Computed values

r²SCAN run on CaMg₃₀HfO₃₂ (space group P4/mmm, no. 123) finished: N(EF) including spin-orbit coupling = 0.07 per eV per atom, E_coh (SOC) = 5.24 eV atom⁻¹
r2SCAN+rVV10 run on NbRuTe₂ (space group P2₁/c, no. 14) finished: N(EF) including spin-orbit coupling = 0.84 per eV per atom
r²SCAN run on MgCuAu₃ (space group C2/c, no. 15) finished: N(EF) including spin-orbit coupling = 0.28 per eV per atom
r2SCAN+rVV10 run on K₃Tl₄I₈ (space group C2/m, no. 12) finished: N(EF) including spin-orbit coupling = 0.16 per eV per atom
r²SCAN run on Sr2AuGa3Al4 (space group P-4m2) finished: N(EF) including spin-orbit coupling = 0.24 per eV per atom
r²SCAN run on HoPdSn (space group Pnma, no. 62) finished: N(EF) including spin-orbit coupling = 0.41 per eV per atom
r²SCAN run on MoIr₅Al₄ (space group P4/mmm, no. 123) finished: N(EF) including spin-orbit coupling = 0.17 per eV per atom
r²SCAN run on Mo4Rh3Pt2 (space group C2/m) finished: N(EF) including spin-orbit coupling = 0.71 per eV per atom
r²SCAN run on La₂Rh₄IrSb₃ (space group P4̄m2, no. 115) finished: N(EF) including spin-orbit coupling = 0.74 per eV per atom
r²SCAN run on Pt₃Cu₄Au₂ (space group C2/m, no. 12) finished: N(EF) including spin-orbit coupling = 0.38 per eV per atom
r²SCAN run on Y₄AuN₃ (space group P6₃/mmc, no. 194) finished: N(EF) including spin-orbit coupling = 0.25 per eV per atom
r²SCAN run on LaSc₂Ag₂Sn₂ (space group R3̄m, no. 166) finished: N(EF) including spin-orbit coupling = 0.58 per eV per atom